1. a-HfO2 (6.7 OH/nm²), surface Hf atom (bonded to 6 O, and to F of the adsorbate; 3.3 Å below the adsorbate-free surface's top heavy atom) beside intact adsorbed BF3, areal coverage of 0.84 per square nanometer: r2SCAN ΔSCF on r2SCAN+rVV10 geometries (remark: its lab check passed, but had no case like this; one small patch, and a learned potential made the glass; its calibration, in a metal, may not carry over; a bond of the surface opens; less sure for a transition metal in a compound) binding energy E_b of the hafnium 4f7/2 level with respect to the vacuum level of the surface without adsorbates (calibrated to one measured line) 20.94 eV